Calculations on the aqueous cleavage of the Si-H bond of Si(OSiH3)3-H (a cluster model of silicon's native oxide) by F⁻ with NH4⁺ (3 further explicit waters, etchant at 1 mol/L, its parts already together, associative path) with B3LYP-D4/C-PCM (remark: this method missed its lab check; B3LYP-D4 and ωB97M-V disagree, so the saddle may be misplaced) yield a rise in G at 25 °C evaluated between the same two points as the ωB97M-V barrier of 107.9 kJ/mol.

Calculations on the aqueous reaction Hf(OH)3-NH2 + F⁻ (Hf–N cleavage, cluster model of an oxidized Hf nitride surface) (plus 3 explicit H2O, etchant conc. 1 M, route beginning with attachment of the incoming group to the metal) with B3LYP-D4/C-PCM (remark: this method missed its lab check; the metal has fewer neighbors than in many solids, so may react far more easily than its film; the metal may hold too few waters; ωB97M-V's barriers on metals are below measured ones) yield a rise in G at 25 °C evaluated between the same two points as the ωB97M-V barrier of 42.2 kJ/mol.

With B3LYP-D4/C-PCM, we obtain for the aqueous cleavage of the Si-O bond of Si(OSi(OH)3)2(OH)-OSi(OH)3 (a cluster model of SiO2) by HF2⁻ (3 additional explicit H₂O, etchant at 1 mol L⁻¹, associative reaction path) (remark: this method missed its lab check) a rise in G at 25 °C evaluated between the same two points as the ωB97M-V barrier of 59.1 kJ/mol.

Calculations on the aqueous cleavage of the Al-O bond of [Al(OH)3-OSi(OH)3]⁻ (a cluster model of a silicate of Al) by F⁻ (plus 3 explicit H2O, etchant conc. 1 M, route beginning with attachment of the incoming group to the metal) with B3LYP-D4/C-PCM (remark: this method missed its lab check; continuum solvation is poor at so high a charge; the metal has fewer neighbors than in many solids, so may react far more easily than its film; the metal may hold too few waters; ωB97M-V's barriers on metals are below measured ones; forms with a further bridge, which can be much lower, were left out) yield a rise in G at 25 °C evaluated between the same two points as the ωB97M-V barrier of 49.5 kJ/mol.

With B3LYP-D4/C-PCM, we obtain for the aqueous cleavage of the Si-N bond of Si(OH)2-NH in the ring Si(OH)2NH(SiH2NH)3 (a cluster model of silicon nitride) by HF with H3O⁺ (microsolvated by 3 additional H2O, c(preassociated etchant) = 1 mol/L, associative path) (remark: this method missed its lab check; ωB97M-V's Si-N barriers are far below those from measured etch rates) a rise in G at 25 °C evaluated between the same two points as the ωB97M-V barrier of 28.5 kJ/mol.

With B3LYP-D4/C-PCM, we obtain for Ge–Si oxidation by H2O2(aq) in SiGe modeled as the Ge(OH)3-SiH3 cluster (3 extra explicit H2O, [etchant] = 1 M, multistep oxidation pathway) (remark: this method missed its lab check; ωB97M-V's barriers for Ge and SiGe are far above those from measured etch rates) a rise in G at 25 °C evaluated between the same two points as the ωB97M-V barrier of 76.4 kJ/mol.

Calculations on the aqueous cleavage of the Si-N bond of Si(OH)2-NH in the ring Si(OH)2NH(SiH2NH)2 (a cluster model of silicon nitride) by F⁻ (3 additional explicit H₂O, etchant at 1 mol L⁻¹, associative reaction path) with B3LYP-D4/C-PCM (remark: this method missed its lab check; ωB97M-V's Si-N barriers are far below those from measured etch rates) yield a rise in G at 25 °C evaluated between the same two points as the ωB97M-V barrier of 80.8 kJ/mol.

Calculations on the splitting of the silicon model compound Si(OH)2F-SiH3 at the Si-Si bond by the HF2⁻ anion in water (3 additional explicit H₂O, etchant at 1 mol L⁻¹, associative reaction path) with B3LYP-D4/C-PCM (remark: this method missed its lab check) yield a rise in G at 25 °C evaluated between the same two points as the ωB97M-V barrier of 87.5 kJ/mol.

With B3LYP-D4/C-PCM, we obtain for the aqueous reaction between HF and Si(OH)3-CH(SiH3)2 (a cluster analogue of SiC or SiCO) that breaks the Si–C linkage (3 additional explicit H₂O, etchant at 1 mol L⁻¹, associative reaction path) (remark: this method missed its lab check) a rise in G at 25 °C evaluated between the same two points as the ωB97M-V barrier of 149.7 kJ/mol.

With B3LYP-D4/C-PCM, we obtain for Si–O bond breaking mediated by two HF in the SiO2 model compound Si(OSiH3)F2-OSiH3 in water (microsolvated by 3 additional H2O, c(preassociated etchant) = 1 mol/L, associative path) (remark: this method missed its lab check) a rise in G at 25 °C evaluated between the same two points as the ωB97M-V barrier of 66.6 kJ/mol.

Calculations on the aqueous cleavage of the Sb-O bond of Sb(OH)2-OSb(OH)2 (a cluster model of the native oxide of a III-V compound of Sb) by HF with H3O⁺ (microsolvated by 3 additional H2O, c(preassociated etchant) = 1 mol/L, associative path) with B3LYP-D4/C-PCM (remark: this method missed its lab check; rough, as its top isn't a saddle) yield a rise in G at 25 °C evaluated between the same two points as the ωB97M-V barrier of -5.0 kJ/mol.

Calculations on the aqueous cleavage of the Si-C bond of Si(CH3)3-CH3 (a cluster model of a low-k organosilicate) by OH⁻ (3 further explicit waters, etchant at 1 mol/L, direct path with no adduct) with B3LYP-D4/C-PCM (remark: this method missed its lab check; B3LYP-D4 and ωB97M-V disagree, so the saddle may be misplaced) yield a rise in G at 25 °C evaluated between the same two points as the ωB97M-V barrier of 204.9 kJ/mol.

Calculations on the aqueous cleavage of the Si-H bond of Si(OSiH3)(SiH3)(OH)-H (a cluster model of silicon with oxygen) by OH⁻ (3 additional explicit H₂O, etchant at 1 mol L⁻¹, associative reaction path) with B3LYP-D4/C-PCM (remark: this method missed its lab check) yield a rise in G at 25 °C evaluated between the same two points as the ωB97M-V barrier of 44.9 kJ/mol.

With B3LYP-D4/C-PCM, we obtain for the aqueous cleavage of the Sc-O bond of Sc(OH)F(H2O)-OSc(OH)2(H2O) (a cluster model of Sc2O3) by HF2⁻ (3 further explicit waters, etchant at 1 mol/L, a path on which the metal first binds the new group) (remark: this method missed its lab check; the metal has fewer neighbors than in many solids, so may react far more easily than its film; the metal may hold too few waters; ωB97M-V's barriers on metals are below measured ones; forms with a further bridge, which can be much lower, were left out) a rise in G at 25 °C evaluated between the same two points as the ωB97M-V barrier of 48.5 kJ/mol.

Calculations on the Zr-O bond-breaking step in wet etching of ZrO2 (modeled by the ZrF3-OZr(OH)3 cluster) by liquid water (hydrolysis in pure water, 3 additional explicit water molecules) with B3LYP-D4/C-PCM (remark: this method missed its lab check; the metal has fewer neighbors than in many solids, so may react far more easily than its film; the metal may hold too few waters; ωB97M-V's barriers on metals are below measured ones; forms with a further bridge, which can be much lower, were left out) yield a rise in G at 25 °C evaluated between the same two points as the ωB97M-V barrier of 54.1 kJ/mol.

Calculations on the aqueous cleavage of the Si-N bond of Si(OH)2-NH in the ring Si(OH)2NH(SiH2NH)3 (a cluster model of silicon nitride) by HF (3 further explicit waters, etchant at 1 mol/L, associative path) with B3LYP-D4/C-PCM (remark: this method missed its lab check; ωB97M-V's Si-N barriers are far below those from measured etch rates) yield a rise in G at 25 °C evaluated between the same two points as the ωB97M-V barrier of 48.8 kJ/mol.

With B3LYP-D4/C-PCM, we obtain for Si–Ge bond cleavage in SiH2(GeH3)-GeH3 (SiGe cluster model) by HO2⁻ in aqueous solution with the anion's O–O bond left intact (3 additional explicit H₂O, etchant at 1 mol L⁻¹, associative reaction path) (remark: this method missed its lab check; ωB97M-V's barriers for Ge and SiGe are far above those from measured etch rates) a rise in G at 25 °C evaluated between the same two points as the ωB97M-V barrier of 43.0 kJ/mol.

With B3LYP-D4/C-PCM, we obtain for HF-induced splitting of YF2(H2O)-OY(OH)2(H2O) (Y2O3 model cluster) at its Y–O bond under aqueous conditions (plus 3 explicit H2O, etchant conc. 1 M, route beginning with attachment of the incoming group to the metal) (remark: this method missed its lab check; the metal has fewer neighbors than in many solids, so may react far more easily than its film; the metal may hold too few waters; ωB97M-V's barriers on metals are below measured ones; forms with a further bridge, which can be much lower, were left out) a rise in G at 25 °C evaluated between the same two points as the ωB97M-V barrier of 39.5 kJ/mol.

Calculations on the aqueous SiH3-H + HF2⁻ reaction (Si-H bond broken) (3 additional explicit H₂O, etchant at 1 mol L⁻¹, associative reaction path) with B3LYP-D4/C-PCM (remark: this method missed its lab check) yield a rise in G at 25 °C evaluated between the same two points as the ωB97M-V barrier of 76.0 kJ/mol.

With B3LYP-D4/C-PCM, we obtain for the aqueous cleavage of the Si-O bond of Si(OCH3)2(CH2OC(O)(C(CH3)(=CH2)))-OCH3 by acid hydrolysis with H3O⁺ (3 additional explicit H₂O, etchant at 1 mol L⁻¹, associative reaction path) (remark: this method missed its lab check; probably too high, as the hydronium must stay beside the bond) a rise in G at 25 °C evaluated between the same two points as the ωB97M-V barrier of 70.9 kJ/mol.

With B3LYP-D4/C-PCM, we obtain for Si–Br bond scission by OH⁻(aq) in the SiH2(SiH3)–Br cluster representing a halogen-etched Si surface (adduct-free direct pathway, 1 M etchant, 3 added explicit waters) (remark: this method missed its lab check; rough, as its top isn't a saddle) a rise in G at 25 °C evaluated between the same two points as the ωB97M-V barrier of 35.1 kJ/mol.

With B3LYP-D4/C-PCM, we obtain for water-induced Si–Si bond scission in the Si(OH)3-SiH3 cluster model of silicon in aqueous solution (associative route in pure H₂O, 6 explicit waters in addition to the reactants) (remark: this method missed its lab check) a rise in G at 25 °C evaluated between the same two points as the ωB97M-V barrier of 95.8 kJ/mol.

With B3LYP-D4/C-PCM, we obtain for Ge–O bond cleavage by aqueous Cl⁻ in Ge(OH)3-OSiH3 (a cluster model of SiGe oxide) (3 additional explicit H₂O, etchant at 1 mol L⁻¹, associative reaction path) (remark: this method missed its lab check) a rise in G at 25 °C evaluated between the same two points as the ωB97M-V barrier of 71.7 kJ/mol.

With B3LYP-D4/C-PCM, we obtain for hydrolytic Si–N scission mediated by aqueous H3PO4 in a Si(NH2)F2-NH2 cluster representing silicon nitride (3 additional explicit H₂O, etchant at 1 mol L⁻¹, associative reaction path) (remark: this method missed its lab check; ωB97M-V's Si-N barriers are far below those from measured etch rates) a rise in G at 25 °C evaluated between the same two points as the ωB97M-V barrier of 66.0 kJ/mol.